Computed values

CH$_{3}$NHC* dissociation to CH$_{3}$NC* + H* at the (110) surface of tungsten by r2SCAN+rVV10//rev-vdW-DF2 (remark: not checked against measurements) -> ΔE$_{r}$ (each adsorbed species calculated separately) -0.82 eV
β-Si$_{3}$N$_{4}$(0001) passivated by 6.0 NH$_{2}$ and 6.0 NH per nm², etch step (*N)2(*NH)Si(NH2) + HF(g) + NH3(g) → (*N)2SiF(NH2)···*NH2 + NH3(g) (HF adding across the Si-N back bond (to *NH), with NH3 as the proton's relay), periodic surface cell, 1.50 nm² in area by rev-vdW-DF2//r2SCAN+rVV10 (remark: not checked against measurements) -> E$_{coads}$ of both molecules before reaction (negative if bound) -1.16 eV, overall reaction energy, separated reactants to separated products 0.30 eV, energy of the adsorbed products relative to the separated reactants, before desorption 0.00 eV, energy to desorb the gaseous product 0.29 eV
the reaction Ru(C6H6)(chd)* → Ru(cyclo[CCHCHCHCHCH])(chd)* + H* on Ru(0001) precovered with 10.1 H per nm², 1.59 nm² cell, chd: 1,3-cyclohexadiene by rev-vdW-DF2 (remark: the search may have missed a lower arrangement of the layer) -> transition-state C–H bond length for the bond being broken 1.56 Å, ν‡ (magnitude of the imaginary frequency, fixed slab) 820 cm-1, net Bader charge on the adsorbate in the activated complex -0.10 e, zero-point vibrational energy correction to the forward reaction barrier -0.13 eV
silicon-doped tetragonal-phase HfO$_{2}$ (P42/nmc), doping level 6.25% of cation sites, Hf$_{30}$Si$_{2}$O$_{64}$ SQS supercell, one configuration, matched to the polar phase's (001) plane at +3% biaxial strain, own lowest-energy orientation by LDA (remark: the same calculation in r2SCAN+rVV10 missed its lab check; the tetragonal cell is distorted, and is tetragonal only on average) -> energy difference ΔE w.r.t. the monoclinic (m) film 61.2 meV per formula unit
otherwise hydrogen-terminated Si(001) 2x1 surface with rebonded SB-type steps, reaction H2Se(g) → SeH* + H* (dissociative adsorption) at two neighbouring rebonded atoms at a step's foot (bare Si and bare Si), slab model with a 4.73 nm² lateral cell by r2SCAN+rVV10 (remark: not checked against measurements) -> adsorption energy before reaction (negative if bound) -0.30 eV, reaction energy ΔE, separated reactants → product -2.98 eV
bare Pd(111), etch step ClF3(g) → ClF2 (on 3 Pd) + F (on 3 Pd) (ClF3 breaking its Cl-F bond), 1.05 nm² cell by rev-vdW-DF2//r2SCAN+rVV10 (remark: not checked against measurements; its electronic state is in doubt) -> ΔE$_{rxn}$ (separated reactants → product) -3.41 eV
a 3-atom Ni cluster on θ-TaN(0001), with a full layer of NH in the places of the next N, lowest heaped or upright form by PBEsol (remark: an idealized termination) -> minimum Ni–Ni distance within the cluster 2.28 Å, distance to the nearest surface N atom 1.87 Å, sum of the Bader charges of the cluster atoms 0.54 e, net spin magnetization of the cluster by Hirshfeld partitioning 2.1 Bohr magnetons, adhesion energy of the cluster to the support, without cluster relaxation energy (positive = attractive) 4.06 eV
C–As pair (neutral atoms, isolated), lowest state found, referenced to the free atoms by scalar-relativistic CCSD(T) (remark: not checked against measurements) -> pair potential V(r) at r = 0.125 Å 9441.5 eV, pair potential V(r) at r = 0.15 Å 6803.5 eV, pair potential V(r) at r = 0.2 Å 3868.3 eV, pair potential V(r) at r = 0.25 Å 2430.2 eV, pair potential V(r) at r = 0.3 Å 1650.3 eV, pair potential V(r) at r = 0.35 Å 1162.4 eV
Cu2O(100) with 5.6 bridging OH per nm² (a model of copper's native oxide), reaction O-H* + HfCp2Cl2 → O-Hf(C5H5)Cl2* + CpH (HfCp2Cl2 = dichlorobis(cyclopentadienyl)hafnium), 1.43 nm² cell by rev-vdW-DF2//r2SCAN+rVV10 (remark: not checked against measurements) -> ΔE, separated reactants → adsorbed products -0.42 eV, overall reaction energy, separated reactants to separated products -0.59 eV, ΔE$_{r}$ for non-interacting reactants going to non-interacting products, with the surface annealed -0.81 eV
gas-phase dissociation GeHMe → GeMe + H by PBE0-D3(BJ)//ωB97X-D3(BJ) (remark: not checked against measurements) -> bond dissociation energy at 0 K 2.79 eV
amorphous In-Ga-Zn oxide (In:Ga:Zn = 2:2:1), Ga atom (bonded to 5 O; 3.92 Å from the defect) at interstitial H (charge -1; as H on metal; nearest metals In at 1.9 Å, In at 2.0 Å, In at 2.8 Å, In at 3.1 Å and In at 3.4 Å) by r2SCAN (remark: such values missed their lab check; a learned potential made the glass; usually not the lowest form at this charge) -> ⁷¹Ga quadrupolar coupling constant C_Q 14.4 MHz, EFG asymmetry parameter η 0.49
wurtzite-type AlN with gallium substituted on 8.33% and lanthanum on 8.33% of the cation sites, zero external stress, random alloy modelled by one Al$_{40}$Ga$_{4}$La$_{4}$N$_{48}$ SQS by r2SCAN (remark: not checked against measurements) -> a 3.185 Å, c-axis length 5.110 Å
amorphous In-Zn-O with In:Zn = 1:5, Zn atom (neighbours O at 1.89, 1.92 and 2.07 Å; H at 1.71 Å; nearest metal Zn at 2.69 Å; 1.71 Å from the defect) at interstitial H (charge 0; as H on metal; nearest metals Zn at 1.7 Å, Zn at 1.8 Å, Zn at 2.1 Å, Zn at 3.0 Å and Zn at 3.1 Å) by HSE06 on r2SCAN geometries (remark: a learned potential made the glass; the structure isn't a minimum in HSE06; this form is never the stable one in HSE06) -> integrated s spin density within the atom's PAW sphere 0.001 electrons, p-projected spin density integrated over the atomic PAW sphere 0.026 electrons, d component of the site-projected spin magnetisation (PAW sphere) 0.032 electrons
Ca-substituted polar orthorhombic Hf$_{0.5}$Zr$_{0.5}$O$_{2}$ with Ca on 3.12% of cation sites and 1.56% of the O sites vacant to compensate it, Zr$_{16}$Hf$_{15}$CaO$_{63}$ SQS (one configuration), (111) film strained biaxially by +2%, collective polarization reversal, anions crossing the cation planes, Pbcm-mediated by HSE06 on r2SCAN+rVV10 geometries -> theoretical energy band gap (at the transition state) 4.99 eV
BPSG (Si$_{28}$B$_{6}$P$_{4}$O$_{75}$ model, Si:B:P = 14:3:2), reaction Si-O + H2O → Si-OH + H-O of one molecule with one Si-O bond, final state, one representative site with initial d(Si–O) = 1.62 Å and ∠Si–O–Si = 143°, attacked Si neighbors 4 O, leaving O neighbors 2 Si by r2SCAN+rVV10 (remark: the glass is a bond-switching model) -> attacked-Si Bader charge 3.26 e, QTAIM charge of the leaving O atom -1.47 e, q$_{Bader}$(O of the molecule) -1.47 e, Bader charge q(H) of the transferred atom 0.66 e
aqueous half-reaction [Cu(NO3)(H2O)5]⁺ + e⁻ ⇌ [Cu(NO3)(H2O)3] + 2 H2O, ligand, in any protonation state: nitrate by PBE0-D3(BJ)/SMD//B3LYP-D4 with 12 explicit outer waters (remark: the method's mean absolute error on like measurements is 0.19 V) -> standard reduction potential E° versus the standard hydrogen electrode 0.27 V
Al- and F-doped o-ZrO$_{2}$ (Pca2₁), Al on 6.25% of cation sites and F on 3.12% of anion sites, zero stress, single Zr$_{30}$Al$_{2}$O$_{62}$F$_{2}$ SQS, lowest-energy unconstrained switching path found, 32 f.u. reversed by r2SCAN+rVV10 (remark: not checked against measurements) -> energy barrier to polarisation reversal, ΔE$_{b}$ 33.5 meV per formula unit
PdAl as a non-crystalline solid, melt-and-quench structure, atoms held fixed by LDA + Kubo-Greenwood on PBEsol geometries (remark: the same calculation in r2SCAN missed its lab check on glasses; a learned potential made the glass) -> residual resistivity 99.6 μΩ cm
OH-terminated amorphous SiO$_{2}$ (4.1 OH nm⁻²), reaction O-H* + Ru(EtCp)(NC4H4) → O-Ru(EtCp)* + pyrrole (Ru(EtCp)(NC4H4) = (ethylcyclopentadienyl)(pyrrolyl)ruthenium) at a full inhibitor layer of acetic acid (bound by AcOH + OH* → C2H3O2* + H2O; 3.4 per nm²), 1.45 nm² of surface per supercell by optB88-vdW//r2SCAN+rVV10 (remark: not checked against measurements; one patch of a glass that a learned potential made; the slab has a lower form) -> ΔE, separated reactants → adsorbed products 0.18 eV
regular O atom near the amorphous Al$_{2}$O$_{3}$/bixbyite In$_{2}$O$_{3}$(001) heterojunction, 5.1 Å into the amorphous Al2O3 from interface 2, total charge +1, reaction: O-H → H on another O, sought towards the channel's middle by HISS + transition-state theory with a kT/h prefactor (remark: one path at one site in one model; the reactants have a lower arrangement; not checked against measurements) -> base-10 logarithm of the zero-point-corrected forward rate in s⁻¹ at 125 °C 8.3, base-10 logarithm of the zero-point-corrected forward rate in s⁻¹ at 400 °C 10.4
gaseous Ru(OMe)⁺, quintet, cation of: methoxoruthenium by ωB97X-D3(BJ) -> stockholder (Hirshfeld) charge on Ru 0.95 e, methoxy group Hirshfeld charge q(OMe) 0.05 e, Ru Hirshfeld spin population 3.37, Hirshfeld spin population on the methoxy ligand 0.63
Rh(acac)2(ad) → Rh(acac)(ad) + acac(ad) on the (111) face of rhodium, acac: acetylacetonate by harmonic transition-state theory on r2SCAN+rVV10//rev-vdW-DF2 (remark: the same calculation in rev-vdW-DF2 missed its lab check on barriers; DFT didn't follow the whole path; the slab's lower magnetic state isn't used) -> lg(k$_{fwd}$/s⁻¹) at 200 °C 0.4, lg(k$_{fwd}$/s⁻¹) at 300 °C 2.9, lg(k$_{fwd}$/s⁻¹) at 400 °C 4.6, log10 of the site-normalized backward rate constant in s⁻¹ at unit coverages, 300 °C 9.3
Y-substituted polar orthorhombic ZrO$_{2}$ with Y on 6.25% of cation sites and 1.56% of the O sites vacant to compensate it, Zr$_{30}$Y$_{2}$O$_{63}$ SQS (one configuration), (111) film strained biaxially by -1%, collective polarization reversal, anions crossing the cation planes, Pbcm-mediated by LDA (remark: the same calculation in r2SCAN+rVV10 missed its lab check; real films switch at far lower fields) -> E$_{c}$,int from the path's maximum slope, forward direction 15.8 MV/cm, backward intrinsic coercive field (maximum-slope estimate from the switching path) 14.3 MV/cm
aqueous scission of the silicon–oxygen bond in Si(OSiH$_{3}$)(OH)F-OSiH$_{3}$ (a molecular model for SiO$_{2}$) by HF in the presence of H$_{3}$O⁺, associative reaction path, 1 M etchant as a preformed complex, 3 added explicit waters by ωB97M-V/SMD//B3LYP-D4 (remark: this method missed its lab check) -> ΔE$_{el}$(separated reactants → product complex) -49.2 kJ mol⁻¹
CsRh$_{2}$As$_{2}$ (I4/mmm, no. 139), crystal structure from r2SCAN by PBEsol -> ballistic conductance per unit area across the (001) plane 0.115 ×10¹⁵ S/m², ballistic conductance per unit area across the (100) plane 0.344 ×10¹⁵ S/m², ballistic conductance per unit area across the (110) plane 0.333 ×10¹⁵ S/m², ballistic conductance per unit area across the (101) plane 0.334 ×10¹⁵ S/m², ballistic conductance per unit area across the (111) plane 0.329 ×10¹⁵ S/m²
glassy InGaZnO$_{4}$, O atom (bonded to 2 In and 1 Zn; 3.83 Å from the defect) at interstitial H (charge -1; as a hydroxyl; nearest metals Zn at 2.6 Å, Zn at 2.7 Å, In at 2.7 Å, Ga at 3.1 Å and Ga at 3.3 Å) by LAK on r2SCAN geometries (remark: such values missed their lab check; a learned potential made the glass; metals trap two of the electrons, and in HSE06 such forms are almost never as stable as charge +1; includes a lasting rearrangement of the glass) -> ¹⁷O NMR quadrupolar coupling parameter C_Q 5.26 MHz
B in place of one Al atom 4.3 Å below the Al/Rh-terminated RhAl(110) surface by RPBE on rescaled rev-vdW-DF2 geometries (remark: the same calculation in rev-vdW-DF2 missed its lab check on pure metals) -> B-on-Al defect formation energy E$_{f}$ (chemical potentials: gas-phase BH$_{3}$ − 3/2 H$_{2}$ for B, elemental solid for Al) 1.98 eV
O vacancy near the interface of SiO$_{2}$ on a Si$_{0.75}$Ge$_{0.25}$(001) layer strained to the Si lattice, 5.7 Å into the amorphous SiO2 from interface 1, total charge 0, reaction: Si-Si + H2 → Si-H + H-Si by r2SCAN+rVV10 + transition-state theory with a kT/h prefactor (remark: one path at one site in one model; not checked against measurements) -> base-10 logarithm of the zero-point-corrected forward rate in s⁻¹ at 125 °C -8.1, base-10 logarithm of the zero-point-corrected forward rate in s⁻¹ at 400 °C 0.7, log10(k$_{rev}$/s⁻¹) with zero-point energy correction at 125 °C -28.2, log10(k$_{rev}$/s⁻¹) with zero-point energy correction at 400 °C -11.2
RuH$_{2}$(PF$_{3}$)$_{4}$* ⟶ RuH$_{2}$(PF$_{3}$)$_{3}$* + PF$_{3}$* dissociation on the mixed Ru/Si-terminated (110) facet of RuSi (CsCl type) by RPBE//rev-vdW-DF2 -> transition-state energy relative to the gas-phase reactant 1.21 eV
pristine Mo(110) compared to a-SiO$_{2}$ with a surface OH density of 4.1 per nm², initial uptake of tricarbonyl(cycloheptatriene)molybdenum after the inhibitor pyridine (100 Pa; a full layer wherever it stays), precursor partial pressure 10 Pa by transition-state theory on rev-vdW-DF2//r2SCAN+rVV10 (no better than guessing on published processes) (remark: this method missed its lab check on sticking probabilities; first steps on ideal surfaces, not a film's selectivity; one patch of a glass that a learned potential made; the limits are for a further step that takes 1 s or no time; the slab has a lower form; this approach missed its lab check on selectivity; uptake on Mo(110) is rough; uptake on SiO2 may be too low) -> lower bound on log10 of the ratio of uptake rates, Mo(110) to SiO$_{2}$, at 150 °C -34.1, lower bound on log10 of the ratio of uptake rates, Mo(110) to SiO$_{2}$, at 250 °C -27.9, lower bound on log10 of the ratio of uptake rates, Mo(110) to SiO$_{2}$, at 350 °C -23.7, orders of magnitude by which uptake on Mo(110) is faster than on SiO$_{2}$ at 150 °C, upper limit -32.3, orders of magnitude by which uptake on Mo(110) is faster than on SiO$_{2}$ at 250 °C, upper limit -24.1, orders of magnitude by which uptake on Mo(110) is faster than on SiO$_{2}$ at 350 °C, upper limit -18.5
monoclinic HfO$_{2}$ (P2$_{1}$/c, no. 14), H-N pair ($\mathrm{H_{i}}$–$\mathrm{N_{i}}$), charge 0, C1 symmetry, local vibrational mode: the highest of 4, mainly a stretch of N-H by r2SCAN -> harmonic vibrational wavenumber 3398 cm-1, ω$_{harm}$ (defect H → D) 2482 cm-1, harmonic frequency ω with nitrogen-15 substituted for the defect's nitrogen-14 atom 3391 cm-1
Ruddlesden-Popper-type Sr$_{5}$Ti$_{4}$O$_{13}$, (001) film at -1% biaxial strain, space group Ccce, the ideal Ruddlesden-Popper cell's axes a ≤ b, single domain at 0 K and fixed strain by r2SCAN+rVV10 with PBEsol's Born charges and ε∞ (remark: this method missed its lab check) -> smallest eigenvalue of the static dielectric tensor 57.0, middle principal value of the diagonalised static permittivity tensor 144, maximum static dielectric eigenvalue ε$_{max}$ 146